DFT results

crystal; space group; system; functional; remark; result
Zr substituting for Al at the Σ3 (111)[1-10] symmetric tilt grain boundary in CsCl-type IrAl; -; one solute atom per 0.62 nm²; RPBE; not checked against measurements; energy change on moving the solute from a substitutional site in bulk IrAl to the most stable segregation site -2.13 eV
bixbyite indium oxide; Ia-3; pair made of substitutional Sn on the In site and substitutional Zn on the In site (Sn_In–Zn_In), charge +1, spin 1/2, on the In site with 6 O at a mean 2.19 Å and the In site with 6 O at a mean 2.19 Å, about C1 symmetry, nucleus: In with 6 O at 2.15 to 2.27 Å, 2.27 Å from the atom with the most spin; r2SCAN on HSE06 geometries; "a lower, rearranged state exists; the isotropic part lacks core polarization"; "¹¹⁵In isotropic hyperfine constant -58.7 MHz; anisotropic ¹¹⁵In hyperfine interaction constant b (A∥ = a + 2b) -1.91 MHz"
isolated Sn adatom at the A-type step (square microfacet) of Cu(111); -; -; PBEsol; -; energy change on moving from the terrace to the foot of the step -0.895 eV
a-InGaZnO (In:Ga:Zn = 3:1:1); -; 14 Zn atoms, defect-free, quenched sample 5; r2SCAN; "not checked against measurements; a learned potential made the glass"; "standard deviation of per-atom Zn 1s binding-energy shifts in the initial-state approximation 0.29 eV; most negative Zn 1s core-level binding-energy shift from the average (initial-state approximation) -0.48 eV; highest initial-state Zn 1s binding energy minus the mean for the same atoms 0.64 eV"